- InGa5Sb3As3 (Pmm2): MS1 volume 26.9 Å³/atom
- Mg6SnSiNF (F-43m), ε_[111] = -0.8%, uniaxial: vdW-DF3-opt1 energy relative to the unstrained cell 0.357 meV/atom, uniaxial stress, positive in tension -0.833 GPa
- ZrWCrC (P-6m2): SevenNet-l3i5 (machine-learned potential) formation energy -0.07 eV/atom
- AgF2H (R-3m), +1% biaxial strain parallel to (0001): rSCAN mean electron effective mass 0.56 m_e
- CdCN2 (R-3m), -1.6% biaxial strain in the (0001) plane: vdW-DF-cx (remark: doubtful) hole mass (harmonic mean over directions) 0.825 m_e
- RbMgBiCl6 (P312): MACE-MPA-0 (machine-learned potential) bulk modulus 13 GPa
- SrRuO3 (I4/mcm), at 1.5 GPa: DFT-HSE06 largest spin moment on one atom 1.438 μB; vs experiment: SrRuO3 (perovskite, Pnma) at ambient pressure: ordered moment = 1.4 μB (for Ru, neutron diffraction)
- Sc4LiCu2Zn (R-3m): DFT-PBEsol volume 17.5 Å³/atom
- TaW4Mo4 (I4/mmm): DFT-PBEsol density of states within about 0.2 eV of the Fermi level 0.479 states/eV per atom, shear modulus (Hill average) 140.6 GPa, Young's modulus (Hill average) 363.7 GPa, elastic constant C11 513.7 GPa, elastic constant C12 184.2 GPa, elastic constant C13 181.9 GPa
- LiSr2AgO4 (P4/mmm): vdW-DF2 (remark: without LO-TO splitting) highest zone-center phonon frequency 513 cm-1
- Fe4B3 (C2/c): MACE-MPA-0 (machine-learned potential) bulk modulus 223 GPa
- CuMn3Ag2 (Pm): HISS calculated band gap 0.00 eV
- Ca8Pd (Fm-3m): mBEEF formation energy -0.18 eV/atom
- GaBPAs (R3m), +2.4% biaxial strain in (0001), no Poisson relaxation: DFT-HSE06 (remark: without LO-TO splitting) highest zone-center phonon frequency 718 cm-1
- Mg2Y3Tl (P-3m1): DFT-r2SCAN formation energy -0.29 eV/atom
- Zr2Cr2AlC3 (P6_3/mmc): PBEsol+DMFT calculated band gap 0.00 eV
- Au3Sn4 (R-3m): SevenNet-l3i5 (machine-learned potential) shear modulus (Hill average) 6.67 GPa, Young's modulus (Hill average) 19.28 GPa, elastic constant C11 67.10 GPa, elastic constant C12 54.05 GPa, elastic constant C13 55.29 GPa, elastic constant C33 64.28 GPa
- Cd2Si2Sb3P (C2): HISS calculated band gap 1.39 eV
- W2Ag (Fmmm): EAM (force field) (remark: without LO-TO splitting) highest zone-center phonon frequency 200 cm-1
- Ca4HfPtO8 (P2/m), -4.5% biaxial strain parallel to (010): DFT-HSE06 calculated band gap 2.58 eV
- Pt5Cu (P4/mmm): DFT-r2SCAN density of states within about 0.2 eV of the Fermi level 1.482 states/eV per atom
- O (Cmme): rVV10 (remark: doubtful: it relaxed to a cell whose proportions differ from the given one's by over 8%) volume 11.9 Å³/atom
- WCu2Al8 (C2/m): PET-MAD-S 1.6 (machine-learned potential) lowest optical phonon at the zone centre (negative if imaginary) 74.44 cm⁻¹
- FeCo2Ga3 (P4/mmm): DFT (LDA) density of states within about 0.2 eV of the Fermi level 0.665 states/eV per atom, largest spin moment on one atom 0.000 μB
- C4H5BrAtN3 (P-1): TASK calculated band gap 2.19 eV
- NbV3Co4Si4 (Pm): DFT-PBEsol density of states within about 0.4 eV of the Fermi level 0.706 states/eV per atom
- RbNaRuF6 (P312): PBEsol+DMFT largest lasting moment of a d shell in the paramagnet 1.849 μB, largest instantaneous moment of a d shell 2.081 μB
- SnZnS2 (P6_3mc): r2SCAN+rVV10 volume 24.6 Å³/atom
- Pt7Pd2 (P-62m): DFT-HSE06 formation energy 0.09 eV/atom
- MnFe4Co2Pt (I4/mmm): DFT-PBEsol bulk modulus 212 GPa
- BaSrMnZn2As2O2 (I4mm), -0.5% biaxial strain parallel to (001): DFT-r2SCAN density of states within about 0.2 eV of the Fermi level 0.061 states/eV per atom, spin polarisation near the Fermi level 31.74 %, largest spin moment on one atom 4.339 μB, energy relative to the unstrained cell 0.723 meV/atom, mean in-plane stress, positive in tension -0.975 GPa
- Co2Ag2Ni (I4mm): DFT-HSE06 calculated band gap 0.00 eV